intermetallic Y2Pd2Al3 (space group C2/m)
functional: DFT-r2SCAN
R(450 nm): 49 %
R(550 nm): 52 %
R(633 nm): 58 %
R(650 nm): 60 %

intermetallic La14ScAl (space group P4/mmm)
functional: DFT-r2SCAN
number of electrons in occupied 5d states per La atom: 2.4
occupied La 5d band center relative to the Fermi level: -0.93 eV
number of electrons in occupied 4f states per La atom: 0.1
occupied La 4f band center relative to the Fermi level: -0.60 eV
number of electrons in occupied 3d states per Sc atom: 1.5
occupied Sc 3d band center relative to the Fermi level: -0.68 eV